Calculated properties

HSE predicts that an interstitial B atom in Aurivillius-phase Bi₂O₉SrTa₂ (Cmc2₁) has a B–O nearest-neighbour bond length for charge +3 of 1.37 angstrom and a B–O nearest-neighbour bond length for charge +1 of 1.47 angstrom.